{"compound": "α-cristobalite SiO2(101) surface with 4.9 single silanol groups per nm²", "system": "band of the bend of OH bonded to Si (mixed with the Si-O stretch of OH bonded to Si; the 3rd highest in wavenumber of 3 such; one mode per cell) at the reacting site after the step O-H* + SiMe2(NMe2)2 → O-SiMe(NMe2)2* + CH4, 1.6 nm² supercell", "method": "r²SCAN+rVV10", "remark": "not checked against measurements; the product may have lower forms", "IR intensity per cell with the field normal to the surface [km/mol]": 71}
{"compound": "otherwise H-covered Si(110)", "system": "band of the Si-Cl stretch of Cl bonded to Si (one mode per cell) at the reacting site after the step GeCl4(g) → GeCl3* + Cl* (at two bonded surface atoms (bare Si and bare Si)), 1.3 nm² cell", "method": "PBEsol", "remark": "not checked against measurements; the product may have lower forms; rough, from few k-points", "IR band intensity per simulation cell (sum over both field directions parallel to the surface) [km/mol]": 45}